Zn5HgSe6 in P1, No. 1; r2SCAN; onset of strong absorption (10 per μm): 2.464 eV; reflectance at 589 nm: 30.51 %; refractive index at 589 nm: 3.451; extinction coefficient at 589 nm: 0.227; refractive index at 193 nm: 1.839; extinction coefficient at 193 nm: 2.209
HfZr2NbO8 in I4/mmm; TASK (remark: doubtful: a missing or small moment may come from starting with too little spin, or none); density of states within about 0.4 eV of the Fermi level: 0.400 states/eV per atom
C8H4N2 in P21/c, No. 14, under 1.5 GPa pressure; r2SCAN+D3(BJ); mean electron effective mass: 1.56 m_e
HfTaW2Ge2 in P4mm, No. 99; PET-OMAD-S (machine-learned potential); lowest optical phonon at the zone centre (negative if imaginary): 69.97 cm⁻¹
Au4Zn in I4/mmm; MACE-MPA-0 (machine-learned potential) (remark: without LO-TO splitting); highest zone-center phonon frequency: 154 cm-1
Hf2NbTe6 in C2/m, No. 12; MACE-MPA-0 (machine-learned potential) (remark: doubtful: it includes the strain energy of another functional's geometry); formation energy: -0.7 eV/atom
VNbCN in C2/m, No. 12; HSE06; theoretical band gap: 0.0 eV
Y2Ni3 in Cmce, on the lattice of Sc2Ni3; r2SCAN+rVV10; density of states within about 0.2 eV of the Fermi level: 0.518 states/eV per atom
Ca3YPt4 in I4/mmm, No. 139; PBEsol (remark: without LO-TO splitting); highest zone-center phonon frequency: 260 cm-1
C10H6S2 in P-1, No. 2, under 1.5 GPa pressure; HSE06+D3 (remark: doubtful); hole mass (harmonic mean over directions): 2.729 m_e
W5Co in Cmmm, No. 65; PBEsol; density of states within about 0.2 eV of the Fermi level: 0.871 states/eV per atom; spin polarisation near the Fermi level: -33.37 %; largest spin moment on one atom: 1.222 μB
VPb2 in Fddd, No. 70, lattice parameters set to TaPb2 values; r2SCAN; mean distance to the nearest neighbour: 2.925 Å; mean distance from the V site to its 10 nearest neighbours: 2.986 Å